V_Cs⁰ (next to 6 H) in Cs3H2F [P-3m1] (24-atom cell) was studied in HSE06, where its calculated widest band gap in the vicinity of the Fermi level equals 3.626 eV, its calculated energy of the lowest unoccupied state relative to the highest occupied state equals 0.000 eV, its total spin magnetic moment of the cell equals 1 Bohr magnetons and its largest local spin magnetic moment μ_spin equals 0.065 Bohr magnetons.
Within PET-OMat-S (machine-learned potential), Sc3In2Te6 [C2/m] is found to have a bulk modulus K of 29 GPa.
Within r2SCANh, Bi12S23I [Cm] is found to have a calculated widest band gap in the vicinity of the Fermi level of 1.333 eV, a calculated energy of the lowest unoccupied state relative to the highest occupied state of 1.333 eV and a largest local spin magnetic moment μ_spin of 0.533 Bohr magnetons.
Cu3SeSCl2 [C2] was studied in r²SCAN, where its volume per atom equals 21.2 Å³ per atom.
a (001)-oriented La2Au surface [Pnma] (9.4 Å film) was studied in r²SCAN, where its electronic DOS in a window of about ±0.2 eV centered on the Fermi energy equals 1.185 states/eV per atom.
a (100)-oriented SrZnRhSn2 surface [P4/nmm] (9.1 Å film) was studied in PBEsol, where its electronic DOS in a window of about ±0.2 eV centered on the Fermi energy equals 0.555 states/eV per atom.
Within HSEsol, Hf_Ni⁰ in HfTiNi2Ge4 [P4mm] (32-atom cell) is found to have an electronic DOS in a window of about ±0.4 eV centered on the Fermi energy of 0.401 states/eV per atom.
a (001)-oriented Ti2Se surface [C2/m] (9.1 Å film) was studied in PBEsol, where its work function Φ equals 3.48 eV.